Relaxed structures from a DFT study of Mg on Al's site next to N on O's site in Al2O3 (C2/m); on the O site with 3 Al at a mean 1.83 Å and the Al site with 6 O at a mean 1.93 Å

They can include metastable forms, forms that only their symmetry keeps from distorting, and reference structures, such as a clean host or a free molecule. Many lattices were held, and may come from another functional. Learned potentials proposed many of the starting structures, and made any amorphous part.

A supercell with the defect (75 Al, 1 Mg, 1 N and 113 O atoms, charge +1, net moment 1 μB), relaxed in HSE06:
190
Lattice="1.3533 11.64 -5.4554 -10.4556 5.82 -5.4297 3.1978 7.275 10.8979" pbc="T T T"
Al -8.431 14.546 -9.266
Al -8.462 17.459 -9.271
O -8.04 11.631 -7.552
O -8.022 14.543 -7.56
O -8.036 17.453 -7.57
Al -5.242 13.082 -7.078
Al -5.213 15.995 -7.048
O -4.299 11.634 -6.761
O -4.29 14.521 -6.78
Al -2.43 14.537 -6.487
Al -8.365 10.187 -6.403
Al -8.349 13.09 -6.425
Al -8.339 15.999 -6.433
O -0.599 11.586 -5.856
O -6.511 10.189 -5.779
O -6.502 13.085 -5.794
O -6.511 16.004 -5.802
O -6.499 18.913 -5.792
O -2.594 13.027 -5.215
O -8.492 8.714 -5.05
O -2.603 10.165 -5.09
O -8.5 11.641 -5.058
O -8.501 14.549 -5.066
O -2.672 15.954 -5.115
Al -0.781 12.971 -4.563
Al -0.76 10.123 -4.475
Al -6.666 5.82 -4.427
Al -6.659 8.734 -4.429
Al -6.677 11.645 -4.435
Al -6.693 14.562 -4.444
Al -6.662 17.464 -4.432
Al -6.661 20.366 -4.433
O -4.815 8.752 -4.11
O 1.08 10.172 -4.136
O -4.797 11.672 -4.052
Al -3.906 13.146 -4.09
O 1.021 13.106 -4.076
O -4.859 14.579 -4.12
O -4.83 17.479 -4.102
Al -3.897 7.277 -3.843
Al -3.862 10.194 -3.807
Al -3.895 16.031 -3.828
O -6.969 4.362 -3.302
O -6.961 7.282 -3.295
O -1.084 8.703 -3.315
O -6.961 10.2 -3.295
O -1.073 11.562 -3.349
O -6.978 13.1 -3.302
O -6.974 16.007 -3.297
O -6.987 18.918 -3.298
O -6.959 21.829 -3.307
N -1.619 14.028 -2.947
O -2.883 13.595 -2.608
O -3.466 4.352 -2.137
O -3.514 7.276 -2.14
O -3.494 10.2 -2.082
O -3.488 16.075 -2.102
O -3.494 18.953 -2.11
Al -0.678 2.893 -1.591
Al -0.672 5.833 -1.619
Al -6.561 7.277 -1.588
Al -0.671 8.72 -1.608
Al -6.553 10.196 -1.597
Al -0.659 11.618 -1.641
Al -6.561 13.103 -1.605
Al -6.547 16.004 -1.6
Al -0.685 17.473 -1.612
Al -6.575 18.917 -1.593
Al -6.575 21.821 -1.594
O -5.555 14.533 -1.366
Al -0.642 14.517 -1.382
O 0.254 15.991 -1.357
O 0.237 4.363 -1.29
O -5.637 5.814 -1.314
O 0.279 7.278 -1.327
O -5.631 8.741 -1.296
O 0.271 10.174 -1.324
O -5.569 11.667 -1.34
O 0.295 13.062 -1.293
O -5.633 17.466 -1.298
O -5.64 20.372 -1.302
Al -3.796 5.808 -0.996
Al -3.791 8.675 -0.984
Al 2.144 13.077 -0.989
Al -3.792 17.527 -0.978
Al -3.797 20.389 -0.967
Al -3.782 14.71 -0.899
Al -3.831 11.467 -0.791
O -1.975 2.792 -0.351
O -1.985 5.936 -0.432
O -1.966 8.76 -0.357
O -7.841 10.199 -0.351
O -1.992 11.683 -0.416
O -7.839 13.096 -0.359
O -1.994 14.574 -0.265
O -1.962 17.462 -0.336
O -3.952 13.088 0.267
O -3.965 7.292 0.369
O -3.952 10.151 0.448
O 1.967 11.638 0.366
O 1.959 14.559 0.367
O -3.959 16.03 0.417
O -3.95 18.921 0.387
O -3.946 21.829 0.383
Mg -2.091 4.44 0.907
Al -2.124 7.265 1.011
Al -2.087 10.15 1.037
Al -8.01 11.636 1.005
Al -2.106 13.101 1.028
Al -2.112 18.918 1.002
Al -2.12 16.027 1.066
O -0.271 7.263 1.326
O -0.264 10.191 1.316
O -6.149 11.639 1.311
O -0.268 13.104 1.319
O -6.152 14.552 1.309
O -0.273 15.987 1.318
O -6.179 17.469 1.348
O -0.275 18.905 1.322
O -6.176 20.37 1.343
O -0.216 4.332 1.407
O -6.184 8.725 1.351
Al 0.689 2.891 1.638
Al 0.666 5.806 1.628
Al -5.23 7.281 1.636
Al 0.659 8.72 1.608
Al 0.677 11.642 1.611
Al -5.229 13.099 1.611
Al 0.688 14.548 1.635
Al 0.663 17.451 1.592
Al -5.241 18.92 1.638
Al -5.269 10.171 1.675
Al -5.261 16.019 1.66
O -2.408 8.734 2.149
O -2.425 11.642 2.12
O -2.435 20.366 2.123
O -2.495 5.912 2.183
O -2.461 14.538 2.164
O -2.429 17.468 2.161
O 1.094 2.886 3.345
O 1.083 5.824 3.333
O 1.069 8.728 3.311
O 1.07 11.638 3.317
O -4.836 13.098 3.321
O 1.072 14.541 3.332
O 1.056 17.429 3.3
O 1.079 20.35 3.264
O -4.833 10.195 3.355
O -4.851 16.012 3.357
Al -2.027 11.631 3.845
Al -2.014 8.718 3.855
Al -2.028 14.534 3.866
Al -2.032 17.45 3.867
O -1.083 10.182 4.123
O -6.98 11.63 4.138
O -1.084 13.082 4.124
O -1.095 15.991 4.13
O -1.074 7.269 4.156
O -6.983 14.538 4.161
Al 0.779 4.364 4.445
Al 0.765 7.276 4.449
Al 0.766 10.18 4.445
Al 0.754 18.888 4.381
Al -5.146 11.648 4.48
Al 0.759 13.083 4.461
Al -5.143 14.549 4.482
Al 0.745 15.989 4.463
O -3.31 8.731 5.097
O 2.615 10.166 5.073
O -3.318 11.648 5.092
O 2.591 13.087 5.084
O -3.314 14.545 5.108
O 2.588 15.991 5.081
O 0.611 5.811 5.815
O 0.618 8.725 5.805
O 0.613 11.623 5.814
O -5.315 13.103 5.84
O 0.597 14.538 5.815
Al 2.446 8.731 6.437
Al 2.441 11.633 6.449
Al 2.436 14.528 6.445
Al -3.466 10.189 6.455
O -1.626 10.185 6.765
O -1.624 13.09 6.771
Al -0.692 8.725 7.028
Al -0.685 11.636 7.055
O 2.156 7.269 7.562
O 2.155 10.173 7.585
O 2.129 13.084 7.574
Al 2.552 7.263 9.266
